DFT results

compound  symmetry  case  lab value  functional  remark  formation energy from the elements [eV per atom]
TiV<sub>2</sub>Nb<sub>2</sub>Cr<sub>2</sub>  C2/m, No. 12  -  -  MACE-MPA-0 (machine-learned potential)  -  0.04
Sc<sub>5</sub>Co<sub>2</sub>  C2/c, No. 15  -  -  PET-OMat-S (machine-learned potential)  -  -0.25
AuN2Se  P-1  -  -  r2SCAN+rVV10  doubtful: it includes the strain energy of another functional's geometry  -0.03
TiMoSeTe<sub>3</sub>  C2/m, No. 12  nanosheet, number of layers: 1  -  rVV10  -  -0.32
PdAg<sub>4</sub>Sn  C2/m, No. 12  -  -  DFT-HSE06  doubtful: it includes the strain energy of another functional's geometry  -0.13
Ru<sub>7</sub>Rh<sub>2</sub>Ni  P3m1, No. 156  -  -  DFT-PBEsol  -  0.02
Cu<sub>3</sub>AsSe<sub>4</sub>  P-43m, No. 215  -  Cu3AsSe4 (I-42m): formation enthalpy -157.2 kJ/mol (298 K, EMF)  DFT-HSE06  -  -0.22
Mg<sub>2</sub>Hg<sub>2</sub>Te<sub>3</sub>Se  Pm, No. 6  -  -  DFT-r2SCAN  -  -0.68
H<sub>2</sub>HgNCl  Pmma, No. 51  -  -  rev-vdW-DF2  -  -0.38
Ti<sub>8</sub>C<sub>6</sub>SbAs  P2/m, No. 10  -  -  DFT-r2SCAN  -  -0.95
Ba<sub>4</sub>Ge<sub>2</sub>O  P2<sub>1</sub>/m, No. 11  -  -  DFT-r2SCAN  -  -1.18
NbMo3S4Se4  Cm  sheet, 1 layer  -  r2SCAN+D3(BJ)  -  -0.87
Ru<sub>6</sub>Ta<sub>3</sub>Mo<sub>3</sub>Ni<sub>4</sub>  Fmm2, No. 42  -  -  DFT-PBEsol  -  -0.01
Ti<sub>2</sub>Sn  P6<sub>3</sub>/mmc, No. 194  -  -  DFT-PBEsol  -  -0.41
Pb<sub>5</sub>STe<sub>3</sub>Se  Imm2, No. 44  -  -  BLYP  -  -0.54
CaYAuGe  F-43m, No. 216  -  -  PET-OMAD-S (machine-learned potential)  -  -0.78
KTlAu<sub>2</sub>Te<sub>2</sub>  P-3m1, No. 164  -  -  DFT-r2SCAN  -  -0.50
Ga3Al2NP4  Cm  -  -  rMS-RPBEl  doubtful: it includes the strain energy of another functional's geometry  -0.43
1T-hafnium ditelluride  -  nanosheet, number of layers: 1  -  rev-vdW-DF2  -  -0.73
V5MoMn4  P4/mmm  -  -  DFT-HSE06  doubtful: it includes the strain energy of another functional's geometry  0.36
Sc<sub>2</sub>ZrTaNi<sub>8</sub>Ga<sub>4</sub>  Imm2, No. 44  -  -  DFT-r2SCAN  -  -0.55
Co<sub>6</sub>Al<sub>7</sub>Ga  Pm, No. 6  -  -  N12  doubtful: it includes the strain energy of another functional's geometry  -0.55
Ca<sub>2</sub>PtAu  P4/mmm, No. 123  -  -  OFR2  doubtful: it includes the strain energy of another functional's geometry  -0.81
Sn<sub>5</sub>S<sub>6</sub>Se<sub>4</sub>  C2/m, No. 12  -  -  PET-OMat-S+D3(BJ) (machine-learned potential)  -  -0.48
Si<sub>8</sub>P<sub>7</sub>N  Cm, No. 8  -  -  DFT-r2SCAN  -  -0.11
CaCoTeO<sub>5</sub>  C2/c, No. 15  -  -  DFT-HSE06  -  -1.76
Ba<sub>3</sub>Sr<sub>5</sub>Ca<sub>2</sub>Zn<sub>2</sub>  Imm2, No. 44  -  -  MS-B86bl  doubtful: it includes the strain energy of another functional's geometry  -0.03
BaScZn<sub>2</sub>  P4/mmm, No. 123  -  -  optB88-vdW  doubtful: it includes the strain energy of another functional's geometry  -0.23
Sc<sub>3</sub>RuCoAl<sub>2</sub>Ga<sub>2</sub>  Pm, No. 6  -  -  DFT-PBEsol  -  -0.62
Co<sub>5</sub>PdNi<sub>6</sub>  Cmmm, No. 65  -  -  DFT-HSE06  doubtful: it includes the strain energy of another functional's geometry  -0.12
Cs<sub>4</sub>K<sub>4</sub>TeSe<sub>3</sub>  I4mm, No. 107  -  -  DFT-r2SCAN  -  -1.28
VSn2S5Se  Cm  sheet, 1 layer  -  vdW-DF  doubtful: it includes the strain energy of another functional's geometry  -0.49